Relaxed structures from a DFT study of interstitial O near the interface of Al2O3 on GaN(0001)

They can include metastable forms and reference structures, such as a clean host or a free molecule. Learned potentials proposed many of the starting structures, and made any amorphous part.

A periodic cell (Al52Ga75H4N75O80, charge +1, net moment 1 μB), relaxed in r2SCAN:
286
Lattice="11.4785 0 0 -0.4415 11.47 0 -0.3313 -0.3754 23.6772" pbc="T T T"
N 7.854 5.502 0.028
N 0.79 10.085 0.032
N 8.73 2.457 0.102
N 2.52 4.006 0.074
N 10.946 4.788 0.121
N 6.96 8.554 0.148
N 6.527 0.169 0.213
N 0.331 1.687 0.185
N 4.744 6.265 0.163
N 1.68 7.064 0.246
N 3.899 9.364 0.186
N 10.041 7.835 0.288
N 9.153 10.883 0.273
Ga 7.34 3.743 0.646
Ga 5.153 1.484 0.657
Ga 2.157 2.195 0.685
Ga 4.304 4.47 0.741
Ga 2.54 10.626 0.735
Ga 8.289 0.721 0.817
Ga 10.467 3.009 0.751
Ga 1.222 5.246 0.784
Ga 9.566 6.009 0.787
Ga 6.549 6.752 0.763
Ga 3.477 7.572 0.809
Ga 0.338 8.357 0.828
Ga 5.664 9.825 0.815
Ga 10.962 11.332 0.78
Ga 8.679 9.083 0.878
N 7.369 3.742 2.644
N 8.273 0.672 2.744
N 5.178 1.441 2.652
N 2.114 2.204 2.66
N 10.49 2.971 2.717
N 4.294 4.494 2.708
N 1.228 5.268 2.73
N 9.601 6.022 2.741
N 6.524 6.788 2.728
N 2.533 10.622 2.704
N 10.949 11.368 2.727
N 3.432 7.562 2.75
N 0.349 8.33 2.768
N 8.719 9.091 2.806
N 5.641 9.849 2.754
Ga 6.495 0.178 3.345
Ga 3.428 0.934 3.33
Ga 0.362 1.686 3.312
Ga 8.677 2.474 3.29
Ga 5.622 3.216 3.313
Ga 10.94 4.769 3.338
Ga 7.832 5.499 3.344
Ga 4.758 6.274 3.348
Ga 2.54 3.977 3.35
Ga 1.671 7.047 3.385
Ga 10.053 7.805 3.383
Ga 6.951 8.568 3.395
Ga 3.862 9.356 3.359
Ga 0.791 10.111 3.397
Ga 9.175 10.886 3.38
N 8.66 2.449 5.234
N 6.5 0.168 5.298
N 3.416 0.932 5.297
N 0.356 1.687 5.287
N 5.617 3.222 5.279
N 2.526 3.981 5.321
N 10.944 4.762 5.309
N 7.85 5.512 5.307
N 4.759 6.288 5.308
N 1.661 7.041 5.339
N 10.06 7.802 5.343
N 6.967 8.585 5.343
N 3.858 9.353 5.315
N 9.187 10.886 5.341
N 0.777 10.109 5.35
Ga 10.453 2.951 5.692
Ga 8.266 0.666 5.927
Ga 5.182 1.442 5.93
Ga 7.376 3.736 5.918
Ga 4.303 4.502 5.918
Ga 6.531 6.792 5.943
Ga 3.434 7.566 5.941
Ga 5.626 9.858 5.944
Ga 11.389 -0.075 5.986
Ga 2.106 2.199 5.969
Ga 1.224 5.263 5.98
Ga 9.609 6.017 5.955
Ga 0.344 8.319 5.98
Ga 8.744 9.093 5.963
Ga 2.544 10.625 5.969
N 10.065 2.822 7.579
N 8.25 0.607 7.891
N 5.204 1.441 7.884
N 2.176 2.182 7.942
N 7.337 3.76 7.877
N 4.293 4.523 7.866
N 9.617 6.013 7.923
N 6.559 6.809 7.892
N 3.453 7.581 7.894
N 0.352 8.307 7.943
N 8.773 9.103 7.919
N 5.627 9.855 7.894
N 2.54 10.622 7.927
N -0.062 -0.078 7.962
N 1.266 5.311 7.964
O 11.073 3.105 8.442
Ga 5.584 3.242 8.502
Ga 4.783 6.302 8.488
Ga 6.985 8.612 8.513
Ga 3.874 9.357 8.545
Ga 6.491 0.153 8.552
Ga 3.492 0.907 8.59
Ga 8.481 2.381 8.56
Ga 2.577 3.982 8.564
Ga 7.841 5.519 8.567
Ga 1.728 7.096 8.586
Ga 10.059 7.822 8.591
Ga 0.808 10.056 8.624
Ga 9.196 10.889 8.589
Ga 11.02 5.04 8.739
Ga 0.623 1.483 8.805
N 8.762 2.461 10.449
N 5.65 3.255 10.425
N 4.798 6.321 10.411
N 7.005 8.668 10.444
N 6.515 0.243 10.497
N 3.43 0.921 10.547
N 2.618 3.969 10.526
N 7.837 5.538 10.526
N 10.083 7.763 10.544
N 3.872 9.378 10.485
N 9.239 10.894 10.534
N 10.911 4.805 10.642
N 1.723 7.04 10.569
N 0.818 10.017 10.588
N 0.41 1.604 10.72
Ga 10.51 2.938 11.111
Ga 7.406 3.731 11.063
Ga 4.404 4.561 11.081
Ga 1.287 5.236 11.072
Ga 6.525 6.874 11.076
Ga 3.516 7.593 11.101
Ga 8.781 9.116 11.104
Ga 5.651 9.919 11.072
Ga 8.302 0.67 11.183
Ga 5.186 1.516 11.17
Ga 2.558 10.61 11.224
Ga 2.195 2.213 11.287
Ga 9.536 6.05 11.329
Ga 0.355 8.236 11.275
Ga -0.497 11.245 11.351
H 8.339 0.65 12.713
O 6.594 7.398 12.835
O 4.836 1.926 12.931
O 7.335 3.37 12.873
O 4.787 4.778 12.921
O 1.157 5.037 12.884
O 3.89 7.502 12.898
O 9.085 8.966 12.928
O 5.347 9.998 12.883
O 1.858 2.472 13.098
O 10.405 3.017 13.056
O -0.236 10.694 13.122
O 2.566 10.848 13.103
O 9.026 6.141 13.156
O 0.235 7.848 13.174
Al 8.143 7.686 13.682
Al 5.609 3.305 13.75
Al 0.504 3.608 13.814
Al 5.303 8.382 13.82
Al 8.744 2.906 13.884
Al 4.037 6.062 13.934
Al 4.181 10.897 13.943
Al 0.856 6.39 13.977
Al 10.575 9.195 14.101
Al 1.143 11.148 14.333
Al 2.816 2.422 14.607
O 8.656 1.334 14.749
O -0.289 5.231 14.826
O 2.446 6.212 14.787
Al 9.341 5.742 14.935
O 6.971 8.628 14.863
O 5.531 0.478 15.019
O 4.117 3.608 15.002
O 4.253 9.422 14.976
O 5.1 6.86 15.063
O 9.661 7.633 15.111
O 0.411 0.797 15.18
O 3.031 0.752 15.244
O 6.652 2.984 15.227
O 8.985 4.016 15.187
O 0.719 9.631 15.248
O 9.442 10.245 15.229
Al 10.139 0.501 15.382
O 1.332 3.167 15.401
Al 7.024 1.18 15.597
O 7.537 5.946 15.655
Al 7.959 9.647 15.961
Al 6.508 7.32 16.139
Al 7.464 4.224 16.294
Al 4.5 0.843 16.511
Al 2.426 6.497 16.534
Al -0.157 5.053 16.636
O 7.254 11.106 16.566
Al 0.604 1.97 16.66
Al 4.352 3.97 16.737
Al 4.071 9.162 16.668
O 10.314 1.427 16.861
O 0.745 6.489 16.897
O 2.586 8.223 16.863
Al 0.982 9.114 16.907
O 9.734 5.827 16.959
Al 9.627 7.613 17.036
O 7.973 8.271 17.09
O 6.143 1.452 17.212
O 3.804 2.375 17.275
O 5.926 4.535 17.371
O 3.233 5.214 17.427
O 5.328 8.057 17.353
O 10.772 8.908 17.444
O -0.044 3.546 17.526
O 3.976 10.757 17.464
O 8.501 3.825 17.776
Al 9.56 2.469 18.039
Al 7.141 0.382 18.089
O 1.506 1.399 18.128
O 1.558 9.866 18.485
Al 9.057 5.365 18.701
O 8.485 1.203 18.773
Al 3.282 2.323 18.965
O 9.697 7.224 19.003
Al 5.069 7.681 19.069
Al 10.266 9.311 19.126
Al 1.527 -0.017 19.219
Al 5.887 4.645 19.203
O 5.901 10.802 19.255
O -0.635 11.025 19.316
Al 0.299 3.472 19.402
O 2.121 3.682 19.351
Al 2.925 5.32 19.38
O 4.644 6.017 19.429
O 3.745 8.817 19.43
O 8.674 10.128 19.353
Al 4.087 10.658 19.364
O 10.559 2.197 19.519
O 10.699 4.963 19.462
O 1.672 6.645 19.457
O 3.39 0.609 19.603
Al 9.855 0.505 19.682
O 4.793 3.279 19.662
O 7.531 5.215 19.705
Al 1.943 8.448 19.654
Al -0.196 6.67 19.82
O 6.498 8.096 19.936
Al 7.106 9.692 19.864
O 0.113 8.506 20.08
O 1.575 -0.278 21.142
O 6.721 2.087 21.336
O 0.528 3.624 21.318
O 3.037 5.138 21.303
O 3.975 10.626 21.327
O 9.315 0.63 21.414
O 3.395 2.288 21.549
Al 5.227 2.941 21.542
O 5.799 4.771 21.524
O 2.036 8.65 21.473
O 8.954 3.859 21.578
Al 7.596 5.135 21.641
O 10.785 6.324 21.562
O 7.233 9.761 21.635
Al 3.161 0.46 21.672
O 8.019 6.923 21.723
O 4.828 7.644 21.743
O 10.021 9.263 21.731
Al 0.472 9.59 21.76
Al 8.338 2.134 21.885
Al 2.228 3.644 21.862
Al 10.598 4.524 21.911
Al 6.629 8.07 21.883
Al 4.474 5.898 21.975
Al 3.662 9.005 22.007
Al 9.626 7.529 22.138
Al 8.759 10.476 22.132
H -0.022 1.292 22.84
H 6.221 -0.24 22.869
H 1.345 6.721 22.902
N 3.086 0.51 23.646
N 5.247 2.866 23.638

A periodic cell (Al52Ga75H4N75O80, charge +1, net moment 1 μB), relaxed in r2SCAN:
286
Lattice="11.4785 0 0 -0.4415 11.47 0 -0.3313 -0.3754 23.6772" pbc="T T T"
N 7.849 5.495 0.037
N 0.787 10.078 0.025
N 8.72 2.455 0.098
N 2.514 4.003 0.067
N 10.939 4.789 0.107
N 6.952 8.551 0.15
N 6.529 0.166 0.223
N 0.323 1.684 0.182
N 4.74 6.264 0.168
N 1.675 7.062 0.245
N 3.896 9.359 0.183
N 10.034 7.832 0.292
N 9.139 10.886 0.27
Ga 5.154 1.481 0.651
Ga 2.148 2.193 0.681
Ga 10.453 3.015 0.736
Ga 7.34 3.737 0.664
Ga 4.304 4.465 0.73
Ga 2.534 10.617 0.726
Ga 8.288 0.729 0.836
Ga 1.21 5.244 0.776
Ga 9.563 6.003 0.794
Ga 6.546 6.748 0.767
Ga 3.471 7.57 0.812
Ga 0.332 8.352 0.826
Ga 5.658 9.824 0.819
Ga 10.952 11.321 0.764
Ga 8.671 9.082 0.876
N 5.183 1.441 2.648
N 2.093 2.198 2.675
N 10.467 2.983 2.686
N 7.377 3.729 2.67
N 4.302 4.491 2.698
N 1.209 5.268 2.725
N 9.6 6.012 2.749
N 6.52 6.784 2.73
N 2.528 10.61 2.696
N 10.933 11.347 2.705
N 8.275 0.688 2.767
N 3.425 7.559 2.754
N 0.343 8.326 2.766
N 8.708 9.082 2.801
N 5.635 9.852 2.76
Ga 3.44 0.915 3.289
Ga 0.287 1.679 3.261
Ga 5.627 3.213 3.322
Ga 2.542 4.002 3.306
Ga 4.755 6.274 3.348
Ga 6.499 0.18 3.358
Ga 8.702 2.483 3.354
Ga 10.928 4.746 3.37
Ga 7.829 5.496 3.353
Ga 1.661 7.043 3.387
Ga 10.046 7.799 3.381
Ga 6.942 8.565 3.397
Ga 3.859 9.351 3.368
Ga 0.783 10.108 3.388
Ga 9.159 10.873 3.38
N 0.249 1.661 5.209
N 6.501 0.176 5.313
N 3.423 0.926 5.276
N 8.709 2.463 5.317
N 5.626 3.219 5.293
N 2.534 3.992 5.292
N 10.936 4.736 5.336
N 7.841 5.511 5.311
N 4.75 6.287 5.306
N 1.653 7.032 5.343
N 10.055 7.799 5.337
N 6.95 8.582 5.342
N 3.851 9.357 5.327
N 0.775 10.105 5.343
N 9.158 10.864 5.333
Ga 2.034 2.183 5.595
Ga 5.183 1.446 5.948
Ga 7.389 3.737 5.948
Ga 4.314 4.5 5.921
Ga 6.525 6.791 5.943
Ga 3.423 7.562 5.946
Ga 8.273 0.671 5.953
Ga 10.473 2.956 5.952
Ga 1.212 5.251 5.983
Ga 9.604 6.016 5.963
Ga 0.334 8.315 5.982
Ga 8.729 9.075 5.964
Ga 5.624 9.865 5.958
Ga 2.531 10.63 5.974
Ga 10.918 11.365 5.964
O 1.528 2.032 7.469
N 8.305 0.656 7.915
N 5.248 1.439 7.902
N 10.441 2.958 7.928
N 7.396 3.75 7.904
N 4.379 4.566 7.868
N 9.618 6.009 7.917
N 6.565 6.823 7.89
N 3.424 7.567 7.9
N 0.344 8.317 7.94
N 8.752 9.057 7.917
N 5.629 9.877 7.913
N 2.532 10.635 7.934
N 10.905 11.309 7.932
N 1.22 5.255 7.964
N 2.573 2.337 8.269
Ga 8.674 2.456 8.549
Ga 5.64 3.239 8.527
Ga 4.81 6.343 8.497
Ga 6.975 8.61 8.525
Ga 3.866 9.342 8.547
Ga 6.554 0.181 8.578
Ga 2.677 4.21 8.647
Ga 10.902 4.736 8.593
Ga 7.85 5.531 8.564
Ga 1.669 7.075 8.584
Ga 10.065 7.776 8.59
Ga 0.784 10.082 8.626
Ga 9.152 10.819 8.584
Ga 3.623 0.791 8.71
Ga 0.032 1.567 8.678
N 4.797 6.333 10.418
N 6.493 0.257 10.533
N 8.744 2.449 10.488
N 5.631 3.248 10.457
N 7.819 5.533 10.529
N 10.069 7.751 10.542
N 6.991 8.675 10.457
N 3.857 9.371 10.484
N 9.221 10.882 10.53
N 3.439 0.887 10.622
N 0.341 1.636 10.593
N 2.63 4.029 10.571
N 10.884 4.744 10.564
N 1.701 7.037 10.564
N 0.803 10.018 10.586
Ga 1.218 5.238 11.046
Ga 7.4 3.721 11.067
Ga 4.417 4.581 11.118
Ga 6.523 6.879 11.091
Ga 3.497 7.587 11.103
Ga 8.774 9.105 11.112
Ga 5.632 9.925 11.087
Ga 8.291 0.665 11.202
Ga 5.164 1.53 11.247
Ga 2.14 2.219 11.163
Ga 10.472 2.942 11.17
Ga 9.537 6.024 11.292
Ga 0.335 8.234 11.268
Ga 2.538 10.573 11.256
Ga -0.51 11.252 11.324
H 8.345 0.605 12.732
O 6.595 7.402 12.848
O 7.32 3.343 12.882
O 4.837 4.823 12.935
O 1.104 5.03 12.862
O 3.894 7.52 12.9
O 9.084 8.964 12.933
O 5.315 10.018 12.894
O 4.704 2.02 13
O 1.834 2.43 12.989
O 10.413 2.998 13.092
O 9.044 6.131 13.145
O -0.247 10.711 13.111
O 2.546 10.784 13.117
O 0.225 7.843 13.162
Al 8.152 7.677 13.687
Al 5.625 3.351 13.784
Al 0.549 3.569 13.797
Al 5.307 8.406 13.827
Al 8.739 2.906 13.906
Al 4.051 6.084 13.935
Al 0.848 6.384 13.964
Al 4.14 10.902 13.992
Al 10.572 9.196 14.097
Al 1.139 11.105 14.338
Al 2.946 2.368 14.411
O 8.676 1.333 14.761
O 2.449 6.201 14.76
O -0.265 5.239 14.86
Al 9.361 5.742 14.931
O 6.973 8.639 14.862
O 5.57 0.488 15.002
O 4.142 3.629 14.992
O 4.27 9.431 15.002
O 5.093 6.877 15.082
O 9.641 7.635 15.109
O 3.111 0.712 15.17
O 0.459 0.754 15.222
O 6.675 2.987 15.237
O 8.976 4.034 15.187
O 0.703 9.572 15.233
O 9.451 10.264 15.231
O 1.443 3.103 15.304
Al 10.178 0.52 15.392
Al 7.05 1.182 15.601
O 7.54 5.963 15.67
Al 7.967 9.659 15.949
Al 6.509 7.339 16.146
Al 7.459 4.243 16.296
Al 4.527 0.857 16.502
Al 2.46 6.527 16.497
Al 0.683 2.027 16.626
O 7.263 11.107 16.572
Al 4.323 3.973 16.726
Al -0.115 5.159 16.661
Al 4.097 9.185 16.692
O 10.356 1.553 16.809
O 0.748 6.668 16.814
O 2.641 8.229 16.86
Al 0.957 8.976 16.883
O 9.75 5.846 16.973
Al 9.597 7.627 17.042
O 7.959 8.294 17.095
O 6.163 1.46 17.212
O 3.815 2.37 17.271
O 5.906 4.537 17.364
O 3.192 5.217 17.414
O 5.344 8.071 17.371
O 10.734 8.92 17.442
O 0.142 3.648 17.493
O 3.998 10.781 17.476
O 8.503 3.844 17.774
Al 9.516 2.459 18.028
Al 7.136 0.369 18.088
O 1.532 1.415 18.128
O 1.538 9.828 18.455
Al 9.054 5.375 18.71
O 8.494 1.183 18.754
Al 3.279 2.311 18.956
O 9.677 7.224 19.018
Al 5.068 7.681 19.077
Al 10.271 9.332 19.12
Al 1.54 -0.034 19.182
Al 5.878 4.639 19.193
O 5.91 10.798 19.267
O -0.629 11.046 19.291
Al 0.32 3.489 19.366
O 2.147 3.679 19.387
Al 2.916 5.329 19.38
O 4.633 6.014 19.416
O 1.649 6.646 19.435
O 3.746 8.822 19.435
O 8.684 10.137 19.377
Al 4.098 10.66 19.378
O 10.559 2.227 19.466
O 10.702 4.971 19.45
O 3.391 0.597 19.605
Al 1.938 8.451 19.645
Al 9.87 0.522 19.683
O 4.801 3.267 19.662
O 7.52 5.212 19.705
Al -0.214 6.68 19.833
O 6.5 8.091 19.943
Al 7.114 9.683 19.868
O 0.102 8.513 20.085
O 1.575 -0.293 21.128
O 6.717 2.076 21.329
O 0.52 3.621 21.305
O 3.026 5.154 21.307
O 3.975 10.623 21.335
O 9.326 0.643 21.41
Al 5.227 2.934 21.535
O 5.791 4.769 21.529
O 2.034 8.637 21.468
O 3.398 2.283 21.554
O 8.946 3.857 21.571
Al 7.587 5.132 21.644
O 10.774 6.323 21.564
O 7.228 9.761 21.639
Al 3.153 0.455 21.668
O 8.011 6.918 21.731
O 4.824 7.64 21.74
O 10.015 9.265 21.742
Al 2.224 3.643 21.841
Al 0.469 9.583 21.756
Al 8.329 2.134 21.888
Al 10.593 4.519 21.9
Al 6.623 8.069 21.888
Al 4.468 5.897 21.983
Al 3.658 8.999 22.004
Al 9.616 7.53 22.143
Al 8.753 10.482 22.127
H -0.024 1.292 22.837
H 6.235 -0.246 22.879
H 1.346 6.721 22.902
N 3.08 0.507 23.649
N 5.251 2.862 23.64

A periodic cell (Al52Ga75H4N75O80, charge +2), relaxed in r2SCAN:
286
Lattice="11.4785 0 0 -0.4415 11.47 0 -0.3313 -0.3754 23.6772" pbc="T T T"
N 7.861 5.502 0.041
N 0.795 10.1 0.027
N 8.739 2.465 0.106
N 2.528 4.011 0.074
N 10.952 4.795 0.112
N 6.966 8.558 0.149
N 6.542 0.181 0.224
N 0.336 1.695 0.175
N 4.756 6.268 0.153
N 1.687 7.073 0.24
N 3.911 9.376 0.173
N 10.041 7.839 0.285
N 9.155 10.895 0.282
Ga 5.16 1.49 0.659
Ga 2.158 2.197 0.677
Ga 10.476 3.016 0.744
Ga 7.354 3.744 0.663
Ga 4.315 4.477 0.729
Ga 2.547 10.634 0.722
Ga 8.301 0.74 0.838
Ga 1.224 5.253 0.774
Ga 9.575 6.013 0.784
Ga 6.556 6.756 0.761
Ga 3.494 7.584 0.783
Ga 0.338 8.372 0.803
Ga 5.673 9.837 0.807
Ga 10.966 11.347 0.781
Ga 8.685 9.091 0.875
N 5.19 1.449 2.658
N 2.113 2.2 2.656
N 10.505 2.977 2.706
N 7.401 3.735 2.675
N 4.319 4.496 2.699
N 1.235 5.278 2.732
N 9.614 6.025 2.745
N 6.537 6.791 2.729
N 3.461 7.577 2.723
N 0.348 8.354 2.74
N 5.66 9.865 2.749
N 2.546 10.63 2.694
N 10.955 11.388 2.73
N 8.294 0.699 2.771
N 8.729 9.096 2.804
Ga 3.439 0.939 3.326
Ga 0.357 1.704 3.346
Ga 5.648 3.218 3.324
Ga 2.563 3.969 3.309
Ga 10.939 4.75 3.345
Ga 4.769 6.277 3.34
Ga 1.69 7.088 3.32
Ga 3.882 9.37 3.346
Ga 6.515 0.192 3.354
Ga 8.733 2.488 3.358
Ga 7.847 5.503 3.355
Ga 10.066 7.809 3.377
Ga 6.963 8.573 3.394
Ga 0.801 10.128 3.381
Ga 9.186 10.889 3.386
N 6.524 0.189 5.306
N 3.429 0.945 5.291
N 0.348 1.704 5.316
N 8.745 2.473 5.32
N 5.645 3.229 5.294
N 2.553 3.974 5.281
N 10.946 4.749 5.321
N 7.86 5.517 5.315
N 4.76 6.287 5.304
N 1.687 7.122 5.256
N 10.07 7.804 5.337
N 6.972 8.586 5.34
N 3.882 9.377 5.3
N 0.787 10.13 5.33
N 9.19 10.879 5.339
Ga 1.255 5.319 5.749
Ga 8.292 0.679 5.948
Ga 5.19 1.448 5.941
Ga 7.411 3.738 5.945
Ga 4.311 4.501 5.917
Ga 6.532 6.797 5.942
Ga 3.45 7.594 5.917
Ga 5.645 9.878 5.943
Ga 11.389 -0.074 5.986
Ga 2.105 2.198 5.962
Ga 10.508 2.963 5.974
Ga 9.621 6.025 5.966
Ga 0.347 8.349 5.958
Ga 8.749 9.09 5.97
Ga 2.551 10.636 5.957
N 1.382 5.702 7.634
N -0.087 -0.085 7.944
N 8.285 0.633 7.901
N 5.18 1.443 7.893
N 2.107 2.121 7.931
N 10.466 2.892 7.943
N 7.422 3.732 7.9
N 4.298 4.498 7.874
N 9.607 6.005 7.928
N 6.526 6.805 7.888
N 3.489 7.624 7.873
N 0.322 8.382 7.919
N 8.77 9.069 7.92
N 5.655 9.882 7.891
N 2.541 10.606 7.911
Ga 5.665 3.216 8.51
O 1.056 4.699 8.486
Ga 4.757 6.296 8.502
Ga 6.982 8.606 8.52
Ga 3.905 9.392 8.546
Ga 6.514 0.189 8.56
Ga 3.447 0.869 8.594
Ga 8.691 2.387 8.557
Ga 7.803 5.532 8.572
Ga 1.744 7.301 8.615
Ga 10.073 7.781 8.605
Ga 0.785 10.131 8.624
Ga 9.194 10.857 8.584
Ga 0.343 1.657 8.66
Ga 2.766 3.716 8.695
Ga 10.585 4.608 8.753
N 5.639 3.243 10.428
N 4.775 6.305 10.417
N 6.987 8.655 10.446
N 6.487 0.232 10.497
N 3.406 0.902 10.544
N 8.733 2.421 10.489
N 7.803 5.525 10.528
N 1.693 7.016 10.534
N 10.069 7.732 10.548
N 3.854 9.359 10.479
N 9.22 10.87 10.524
N 0.352 1.625 10.648
N 2.64 3.928 10.587
N 10.809 4.708 10.647
N 0.805 10.007 10.579
Ga 1.21 5.184 10.973
Ga 7.397 3.704 11.068
Ga 4.413 4.547 11.123
Ga 6.503 6.867 11.089
Ga 3.494 7.574 11.106
Ga 8.77 9.097 11.107
Ga 5.635 9.91 11.079
Ga 8.272 0.637 11.198
Ga 5.158 1.505 11.176
Ga 10.455 2.869 11.222
Ga 2.542 10.591 11.227
Ga 2.134 2.162 11.279
Ga 9.503 6.025 11.339
Ga 0.33 8.227 11.274
Ga -0.515 11.25 11.319
H 8.303 0.56 12.728
O 1.099 5.026 12.815
O 6.576 7.402 12.841
O 4.804 1.932 12.933
O 7.323 3.357 12.88
O 4.808 4.784 12.94
O 3.873 7.501 12.897
O 9.076 8.953 12.926
O 5.319 10.003 12.882
O 1.824 2.442 13.088
O 10.387 2.978 13.124
O -0.252 10.703 13.101
O 2.548 10.836 13.094
O 9.007 6.131 13.161
O 0.23 7.843 13.157
Al 8.129 7.681 13.691
Al 5.607 3.293 13.764
Al 0.498 3.606 13.819
Al 5.288 8.395 13.828
Al 8.708 2.902 13.928
Al 4.037 6.065 13.936
Al 0.849 6.371 13.935
Al 4.154 10.913 13.954
Al 10.564 9.195 14.097
Al 1.128 11.136 14.323
Al 2.821 2.401 14.579
O 8.65 1.319 14.757
O -0.283 5.225 14.818
O 2.432 6.181 14.761
Al 9.337 5.743 14.941
O 6.961 8.633 14.865
O 5.537 0.482 15.017
O 4.12 3.589 14.997
O 4.242 9.433 14.979
O 5.082 6.872 15.072
O 9.653 7.631 15.106
O 3.049 0.73 15.22
O 0.419 0.781 15.195
O 6.671 2.978 15.228
O 8.982 4.023 15.208
O 0.704 9.614 15.23
O 9.436 10.246 15.225
Al 10.143 0.501 15.384
O 1.347 3.157 15.388
Al 7.028 1.169 15.608
O 7.527 5.952 15.657
Al 7.955 9.649 15.962
Al 6.501 7.326 16.144
Al 7.459 4.23 16.303
Al 4.505 0.843 16.511
Al 2.423 6.498 16.51
Al -0.151 5.067 16.632
O 7.252 11.103 16.579
Al 0.61 1.979 16.658
Al 4.339 3.968 16.73
Al 4.069 9.167 16.671
O 2.589 8.221 16.849
O 10.315 1.45 16.853
O 0.743 6.511 16.883
Al 0.974 9.095 16.892
O 9.736 5.83 16.958
Al 9.621 7.615 17.034
O 7.969 8.273 17.091
O 6.143 1.454 17.216
O 3.801 2.371 17.269
O 5.916 4.534 17.363
O 3.224 5.217 17.418
O 5.326 8.065 17.358
O 10.764 8.911 17.439
O -0.019 3.565 17.524
O 3.977 10.761 17.469
O 8.496 3.832 17.786
Al 9.55 2.471 18.041
Al 7.139 0.384 18.097
O 1.511 1.41 18.133
O 1.554 9.862 18.473
Al 9.057 5.369 18.703
O 8.484 1.204 18.778
Al 3.274 2.321 18.954
O 9.695 7.222 19.004
Al 5.069 7.685 19.071
Al 10.269 9.322 19.116
Al 1.53 -0.016 19.21
Al 5.885 4.644 19.19
O 5.902 10.805 19.262
O -0.632 11.034 19.309
Al 0.304 3.474 19.395
O 2.127 3.686 19.361
Al 2.92 5.329 19.372
O 4.642 6.018 19.431
O 3.744 8.821 19.439
O 8.679 10.133 19.364
Al 4.091 10.663 19.364
O 10.558 2.204 19.513
O 10.694 4.961 19.48
O 1.665 6.65 19.453
O 3.391 0.612 19.606
Al 1.939 8.453 19.648
Al 9.859 0.511 19.684
O 4.799 3.276 19.659
O 7.524 5.219 19.704
Al -0.198 6.676 19.819
O 6.5 8.099 19.939
Al 7.109 9.695 19.867
O 0.108 8.515 20.081
O 1.577 -0.272 21.139
O 6.72 2.078 21.348
O 0.531 3.619 21.32
O 3.035 5.148 21.303
O 3.981 10.635 21.327
O 9.322 0.637 21.42
Al 5.23 2.942 21.526
O 5.802 4.767 21.531
O 2.034 8.654 21.472
O 3.407 2.295 21.558
O 8.951 3.862 21.58
Al 7.596 5.135 21.63
O 10.79 6.333 21.565
O 7.235 9.764 21.641
Al 3.166 0.466 21.66
O 8.018 6.921 21.728
O 4.832 7.648 21.744
O 10.023 9.27 21.745
Al 2.233 3.649 21.85
Al 0.471 9.598 21.75
Al 8.341 2.137 21.885
Al 10.601 4.529 21.889
Al 6.631 8.073 21.878
Al 4.479 5.901 21.959
Al 3.665 9.011 21.988
Al 9.624 7.534 22.131
Al 8.759 10.483 22.135
H -0.017 1.296 22.83
H 6.245 -0.22 22.879
H 1.351 6.723 22.896
N 3.095 0.518 23.646
N 5.264 2.868 23.65
